DFT results

reaction Ni(CH3N(CH3)CHCH(CH3)O)(dmap)* → Ni(dmap)* + CH3N(CH3)CHCH(CH3)O* on Si-terminated NiSi2(111), dmap: 1-dimethylamino-2-propoxide | harmonic transition-state theory on rev-vdW-DF2 (remark: this method missed its lab check on barriers; an earlier saddle may be higher) | lg(k<sub>fwd</sub>/s⁻¹) at 200 °C 13.0 | lg(k<sub>fwd</sub>/s⁻¹) at 300 °C 13.1 | lg(k<sub>fwd</sub>/s⁻¹) at 400 °C 13.1 | log10 of the backward rate constant in site⁻¹ s⁻¹ at 300 °C and unit coverages 0.4
the reaction CH2CH(O)CHCH* → CH2CH(O)CHC* + H* on Ir(111) | harmonic transition-state theory on optB88-vdW//rev-vdW-DF2 (remark: the same calculation in rev-vdW-DF2 missed its lab check on barriers) | lg(k<sub>fwd</sub>/s⁻¹) at 200 °C 11.7 | lg(k<sub>fwd</sub>/s⁻¹) at 300 °C 11.9 | lg(k<sub>fwd</sub>/s⁻¹) at 400 °C 12.1 | log10 of the backward rate constant in site⁻¹ s⁻¹ at 300 °C and unit coverages 8.0
the reaction cyclo[C(CHCH)CHCHCHCH]* → cyclo[C(CHC)CHCHCHCH]* + H* on Al-terminated RuAl(100) | harmonic transition-state theory on optB88-vdW//rev-vdW-DF2 (remark: the same calculation in rev-vdW-DF2 missed its lab check on barriers) | lg(k<sub>fwd</sub>/s⁻¹) at 200 °C 2.8 | lg(k<sub>fwd</sub>/s⁻¹) at 300 °C 4.6 | lg(k<sub>fwd</sub>/s⁻¹) at 400 °C 5.8 | log10 of the backward rate constant in site⁻¹ s⁻¹ at 300 °C and unit coverages 10.4
CH<sub>3</sub>CH<sub>2</sub>OH(ads) → CH<sub>3</sub>CH<sub>2</sub>O(ads) + H(ads) on Mo(110) at a Br precoverage of 5.3 nm⁻², slab cell with a surface area of 1.12 nm² | harmonic transition-state theory on r2SCAN+rVV10//rev-vdW-DF2 (remark: the same calculation in rev-vdW-DF2 missed its lab check on clean surfaces' barriers; the layer rearranges into a higher form than its reference, and a lower one may exist) | lg(k<sub>fwd</sub>/s⁻¹) at 200 °C 8.4 | lg(k<sub>fwd</sub>/s⁻¹) at 300 °C 9.1 | lg(k<sub>fwd</sub>/s⁻¹) at 400 °C 9.6 | log10 of the backward rate constant in site⁻¹ s⁻¹ at 300 °C and unit coverages -2.6